First-principles data

With PBEsol, we obtain for MnFePtNi in No. 47 (-0.75% biaxial strain in the (001) plane) a volume of 12.2 Å³ per atom.
With vdW-DF-cx, we obtain for Ta₃Ti₂W₃ in No. 71 (+0.8% uniaxial strain along [001]) a density of states within about 0.2 eV of the Fermi level of 1.074 states/eV per atom.